Formula & Symmetry & Theory & Result \\
\hline
KTlCl2 & R-3m, no. 166 & SevenNet-0 (machine-learned potential) & G_H 6.93 GPa; isotropic Young's modulus in the Voigt–Reuss–Hill (VRH) scheme 18.35 GPa; elastic modulus C11 27.58 GPa; elastic modulus C12 12.38 GPa; elastic modulus C13 13.97 GPa; elastic modulus C33 21.32 GPa \\
Be4FePb & F-43m, no. 216 & PET-OMat-S (machine-learned potential) & G_H 67.91 GPa; isotropic Young's modulus in the Voigt–Reuss–Hill (VRH) scheme 174.6 GPa; elastic modulus C11 251.2 GPa; elastic modulus C12 78.31 GPa; elastic modulus C44 57.73 GPa; Poisson's ratio (Voigt–Reuss–Hill average) 0.286 \\